Calculations on W3Ru2Ni (space group P4/mmm, #123) with HSE06 hybrid DFT yield a mean atomic volume of 14.1 Å3/atom.
With r2SCAN meta-GGA, we obtain for GeBi2Se2Te2 (space group R-3m, #166) a mean atomic volume of 28.7 Å3/atom.
With MACE-MPA-0 (machine-learned potential), we obtain for BaMnAl6 (space group P4/mmm, #123) a mean atomic volume of 20.8 Å3/atom.
Calculations on Hg6S3SeTe2 (space group Cm, #8) with Stillinger-Weber (force field) yield a mean atomic volume of 28.2 Å3/atom.
Calculations on Co5NiSe8 (space group F-43m, #216) with DFT (PBEsol) yield a mean atomic volume of 16.3 Å3/atom.
Calculations on ordered Hf0.5Ti0.5Pd2 (space group P4/mmm, #123) with PET-OMat-S (machine-learned potential) yield a mean atomic volume of 16.4 Å3/atom.
With PET-OMat-S (machine-learned potential), we obtain for TiCrIrZn (space group F-43m) (-1% uniaxial strain along [001]) a mean atomic volume of 14.3 Å3/atom.
Calculations on Sc5InN6 (space group P4/mmm) (-3% biaxial strain in the (001) plane) with DFT (PBEsol) yield a mean atomic volume of 10.9 Å3/atom.